Simulation summary

AlTa₃C₂ MAX phase, under uniaxial strain of -3% in the [0001] direction | MACE-MPA-0 (machine-learned potential) | energy relative to the unstrained cell 12.06 meV/atom | uniaxial stress, positive in tension -9.697 GPa
lanthanum yttrium oxide (La₃YO₆) (space group Pm), -1.5% biaxial strain parallel to (001), zero out-of-plane strain | DFT (PBEsol) | energy relative to the unstrained cell 6.306 meV/atom | mean in-plane stress, positive in tension -4.240 GPa
strontium titanium niobium oxide (Sr₂TiNbO₆) (space group Fm3̄m), under uniaxial strain of +1% in the [110] direction | PET-MAD-S 1.6 (machine-learned potential) | energy relative to the unstrained cell 0.970 meV/atom | uniaxial stress, positive in tension 2.431 GPa
beta-Sn₃N₄ (space group P6₃/m), under uniaxial strain of -1.5% in the [0001] direction | DFT (PBE) | energy relative to the unstrained cell 2.502 meV/atom | uniaxial stress, positive in tension -3.169 GPa
MgZnO2 (space group Cm), -2% uniaxial strain along [100] | PET-OMat-S (machine-learned potential) | energy relative to the unstrained cell 1.803 meV/atom | uniaxial stress, positive in tension -2.295 GPa
SnZn₂GeN₄ (space group Pc), uniaxial strain ∥ [100]: +2%, transverse dimensions constant | PET-OMat-S (machine-learned potential) | energy relative to the unstrained cell 4.441 meV/atom | uniaxial stress, positive in tension 5.439 GPa
AlIn₃Sb₂As₂ (space group C2), (100) in-plane biaxial strain of +1.6% | DFT (PBEsol) | energy relative to the unstrained cell 2.862 meV/atom | mean in-plane stress, positive in tension 1.049 GPa
WNbS₃Se (space group C2/m), (100) in-plane biaxial strain of -1.5% | PBE+D3(BJ) | energy relative to the unstrained cell 6.625 meV/atom | mean in-plane stress, positive in tension -3.661 GPa
platinum indium telluride (Pt₈In₂Te) (space group P4/mmm), -4.5% biaxial strain parallel to (001), zero out-of-plane strain | MACE-MPA-0 (machine-learned potential) | energy relative to the unstrained cell 94.14 meV/atom | mean in-plane stress, positive in tension -22.25 GPa
lanthanum niobium oxide (La₃NbO₇) (space group Cmcm), -3.6% biaxial strain parallel to (001), zero out-of-plane strain | DFT (r2SCAN) | energy relative to the unstrained cell 42.96 meV/atom | mean in-plane stress, positive in tension -13.55 GPa
Cd5SSe2Te2 (space group R3m), +1% uniaxial strain along [0001], other dimensions held | Stillinger-Weber (force field) | energy relative to the unstrained cell 0.843 meV/atom | uniaxial stress, positive in tension 0.910 GPa
In₄As₃P (space group P4̄3m), under uniaxial strain of +0.75% in the [001] direction | DFT (PBEsol) | energy relative to the unstrained cell 0.186 meV/atom | uniaxial stress, positive in tension 0.334 GPa
In2Ga3P4As (space group Imm2), -1.6% biaxial strain in the (010) plane | GFN1-xTB (tight binding) | energy relative to the unstrained cell 4.995 meV/atom | mean in-plane stress, positive in tension -2.127 GPa
body-centered cubic Nb, (001) in-plane biaxial strain of -1% | MEAM (force field) | energy relative to the unstrained cell 2.556 meV/atom | mean in-plane stress, positive in tension -2.271 GPa
scandium gallium indium nitride (ScGa₂In₃N₆) (space group C2/m), uniaxial strain ∥ [001]: +3%, transverse dimensions constant | DFT (r2SCAN) | energy relative to the unstrained cell 11.66 meV/atom | uniaxial stress, positive in tension 10.88 GPa
InBi intermetallic (space group F4̄3m), (110) in-plane biaxial strain of -2.4% | optB88-vdW | energy relative to the unstrained cell 6.986 meV/atom | mean in-plane stress, positive in tension -1.209 GPa